## BaPtTe2 (Cmcm)
HSE06 results
theoretical least direct gap: 0.81 eV
density: 7.05 g/cm³
energy above competing phases: 122 meV/atom

## Pb3Pt2 (P63/mmc)
r2SCAN results
density: 13.85 g/cm³
energy above competing phases: -4 meV/atom
cohesive energy: 4.23 eV/atom
states at Fermi level: 0.38 per eV per atom